{"formula": "Mg6As3P", "sg": "P-3m1", "case": "temperature: 900, bands: hse06, doping: 19", "xc": "Boltzmann transport at a constant relaxation time (r²SCAN's bands fitted to HSE06's, with spin-orbit coupling)", "thermopower at 900 K for 10¹⁹ cm⁻³ hole doping within the constant scattering time approximation [μV/K]": 366, "conductivity effective mass m*_c for 10¹⁹ cm⁻³ p-type doping at 900 K [m0]": 0.46, "N_v*K* (p-type, 10¹⁹ cm⁻³, 900 K)": 1.4, "(S²σ)_max for hole doping (CRTA, τ = 10 fs, T = 900 K) [μW/(cm K²)]": 18.7, "maximum p-type power factor along the best axis at 900 K (τ = 10 fs) [μW/(cm K²)]": 35.3, "p-type power factor anisotropy at 900 K (best-axis peak over worst-axis value at the same doping)": 3.5}
{"formula": "PbSn3Se4", "sg": "P2_1/m", "case": "temperature: 900, bands: hse06, doping: 19", "xc": "Boltzmann transport at a constant relaxation time (r²SCAN's bands fitted to HSE06's, with spin-orbit coupling)", "thermopower at 900 K for 10¹⁹ cm⁻³ hole doping within the constant scattering time approximation [μV/K]": 443, "conductivity effective mass m*_c for 10¹⁹ cm⁻³ p-type doping at 900 K [m0]": 0.58, "N_v*K* (p-type, 10¹⁹ cm⁻³, 900 K)": 2.4, "(S²σ)_max for hole doping (CRTA, τ = 10 fs, T = 900 K) [μW/(cm K²)]": 34.6, "maximum p-type power factor along the best axis at 900 K (τ = 10 fs) [μW/(cm K²)]": 60.4, "p-type power factor anisotropy at 900 K (best-axis peak over worst-axis value at the same doping)": 5.0}
{"formula": "KBaSb", "sg": "F-43m", "case": "temperature: 900, bands: hse06, doping: 19", "xc": "Boltzmann transport at a constant relaxation time (r²SCAN's bands fitted to HSE06's, without spin-orbit coupling)", "thermopower at 900 K for 10¹⁹ cm⁻³ hole doping within the constant scattering time approximation [μV/K]": 653, "conductivity effective mass m*_c for 10¹⁹ cm⁻³ p-type doping at 900 K [m0]": 3.38, "N_v*K* (p-type, 10¹⁹ cm⁻³, 900 K)": 2.0, "(S²σ)_max for hole doping (CRTA, τ = 10 fs, T = 900 K) [μW/(cm K²)]": 53.1, "maximum p-type power factor along the best axis at 900 K (τ = 10 fs) [μW/(cm K²)]": 53.1, "p-type power factor anisotropy at 900 K (best-axis peak over worst-axis value at the same doping)": 1.0}
{"formula": "YCuTe2", "sg": "P3m1", "case": "temperature: 900, bands: hse06, doping: 19", "xc": "Boltzmann transport at a constant relaxation time (r²SCAN's bands fitted to HSE06's, without spin-orbit coupling)", "thermopower at 900 K for 10¹⁹ cm⁻³ hole doping within the constant scattering time approximation [μV/K]": 430, "conductivity effective mass m*_c for 10¹⁹ cm⁻³ p-type doping at 900 K [m0]": 0.44, "N_v*K* (p-type, 10¹⁹ cm⁻³, 900 K)": 3.1, "(S²σ)_max for hole doping (CRTA, τ = 10 fs, T = 900 K) [μW/(cm K²)]": 47.0, "maximum p-type power factor along the best axis at 900 K (τ = 10 fs) [μW/(cm K²)]": 52.7, "p-type power factor anisotropy at 900 K (best-axis peak over worst-axis value at the same doping)": 1.4}
{"formula": "TlBiS4", "sg": "Pcca", "case": "temperature: 900, bands: hse06, doping: 19", "xc": "Boltzmann transport at a constant relaxation time (r²SCAN's bands fitted to HSE06's, with spin-orbit coupling)", "thermopower at 900 K for 10¹⁹ cm⁻³ hole doping within the constant scattering time approximation [μV/K]": 272, "conductivity effective mass m*_c for 10¹⁹ cm⁻³ p-type doping at 900 K [m0]": 0.30, "N_v*K* (p-type, 10¹⁹ cm⁻³, 900 K)": 1.0, "(S²σ)_max for hole doping (CRTA, τ = 10 fs, T = 900 K) [μW/(cm K²)]": 29.1, "maximum p-type power factor along the best axis at 900 K (τ = 10 fs) [μW/(cm K²)]": 44.3, "p-type power factor anisotropy at 900 K (best-axis peak over worst-axis value at the same doping)": 7.0}
{"formula": "TlCuO", "sg": "I4_1/a", "case": "temperature: 900, bands: hse06, doping: 19", "xc": "Boltzmann transport at a constant relaxation time (r²SCAN's bands fitted to HSE06's, with spin-orbit coupling)", "thermopower at 900 K for 10¹⁹ cm⁻³ hole doping within the constant scattering time approximation [μV/K]": 619, "conductivity effective mass m*_c for 10¹⁹ cm⁻³ p-type doping at 900 K [m0]": 5.33, "N_v*K* (p-type, 10¹⁹ cm⁻³, 900 K)": 0.7, "(S²σ)_max for hole doping (CRTA, τ = 10 fs, T = 900 K) [μW/(cm K²)]": 25.3, "maximum p-type power factor along the best axis at 900 K (τ = 10 fs) [μW/(cm K²)]": 56.2, "p-type power factor anisotropy at 900 K (best-axis peak over worst-axis value at the same doping)": 5.7}
{"formula": "Cu6TaNbTe8", "sg": "F-43m", "case": "temperature: 900, bands: hse06, doping: 19", "xc": "Boltzmann transport at a constant relaxation time (r²SCAN's bands fitted to HSE06's, with spin-orbit coupling)", "thermopower at 900 K for 10¹⁹ cm⁻³ hole doping within the constant scattering time approximation [μV/K]": 431, "conductivity effective mass m*_c for 10¹⁹ cm⁻³ p-type doping at 900 K [m0]": 0.62, "N_v*K* (p-type, 10¹⁹ cm⁻³, 900 K)": 1.9, "(S²σ)_max for hole doping (CRTA, τ = 10 fs, T = 900 K) [μW/(cm K²)]": 34.1, "maximum p-type power factor along the best axis at 900 K (τ = 10 fs) [μW/(cm K²)]": 34.1, "p-type power factor anisotropy at 900 K (best-axis peak over worst-axis value at the same doping)": 1.0}